DFT results

According to SCAN, Al3Ga2NP4 (space group Imm2) (remark: doubtful: it includes the strain energy of another functional's geometry) has a mixing enthalpy with respect to Imm2 Ga5NP4 and Imm2 Al5NP4 of 22.53 meV atom⁻¹.
At the PBEsol level, a (11-20) slab of Ta3W2Mo (space group P3m1) (9.1 Å thick) shows a work function Φ of 4.79 eV.
According to LDA, a neutral Pt-on-In antisite (site 2 of 2) in Ti12PtIn3 (space group P4/mmm) (32-atom cell) has a near-Fermi-level density of states (DOS, window half-width ≈ 0.4 eV) of 1.474 states/eV per atom.
At the HISS level, a 2D sheet of W2Mo3S9Se shows a calculated largest eigenvalue gap in the neighborhood of the Fermi level of 2.249 eV and a calculated HOMO-LUMO energy gap ΔEHL of 2.249 eV.